Task: estimate the DFT-PBEsol result for interstitial N in a heterostructure of amorphous HfO₂ between TiN(001) electrodes (N = 8.6×10¹³ cm⁻², 2.2 Å from the electrode's outermost plane at interface 1) (remark: one site in one model; the defect moves or rebonds away from this site; includes a wider rearrangement of the stack; only its sign was checked against measurements).
Answer: shift of the electron barrier (positive if the effective work function rises) 0.61 eV